[PBEsol + non-self-consistent spin-orbit coupling on rescaled r2SCAN geometries] W in Im-3m, free-standing 0.62 nm diameter [100] nanowire, 6 atoms per repeat, 300 K, current along the wire (remark: not checked against measurements; very sensitive to the Fermi level): ballistic conductance = 3.47 G₀, ballistic conductance per cross-sectional area = 0.899 ×10¹⁵ S/m², ratio to the bulk's ballistic conductance per area = 1.01, ratio to the bulk's conductivity (at the same constant relaxation time) = 0.327
[LAK on r2SCAN geometries] In-Ga-Zn oxide (amorphous, 1:3:2 metal atomic ratio), O atom (bonded to 1 In and 2 Ga; to 2 In and 2 Ga without the defect; 2.60 Å from the defect) at an O vacancy holding one H (charge +1; as H on metal; the missing O was bonded to 2 In, 1 Ga and 1 Zn; nearest metals In at 2.1 Å, In at 2.2 Å, Ga at 2.2 Å, Zn at 2.6 Å and Zn at 3.6 Å) (remark: such values missed their lab check; a learned potential made the glass): quadrupole coupling C_Q of ¹⁷O = 5.29 MHz